Computed values

formula  symmetry  system  theory  remark  result
SrPt2Zn3  P6/mmm  +1.12% shear strain between [11-20] and [1-100]  r²SCAN  -  density of states within about 0.2 eV of the Fermi energy 0.330 states/eV per atom; elastic strain energy 0.304 meV/atom; shear stress 0.463 GPa
AgHfS4Y  Imma, No. 74  -  TASK  -  calculated minimum direct band gap 1.547 eV
HIOTh  R-3m, No. 166  -  r2SCAN+D4  -  lowest zone-centre optic mode frequency (negative when imaginary) 48.36 cm-1; average high-frequency dielectric constant 5.178; static refractive index n(0) averaged over directions 2.276; birefringence (ne − no) -0.155
Pd5InAs  P4/mmm  -  HSE  doubtful: it includes the strain energy of another functional's geometry  enthalpy of formation -0.70 eV per atom